Calculated properties

Within rev-vdW-DF2, a two-dimensional crystal of S2 Sb2 Te1 in R-3m (1-layer) is found to have a heat of formation of -0.16 eV/atom.
Within DFT-HSE06, Nb_Hf in Co1 Hf1 Si1 in Pnma (substituted fraction x = 1/8) is found to have a mean density of states in a window of roughly ±0.4 eV centred on EF of 0.451 states/eV per atom.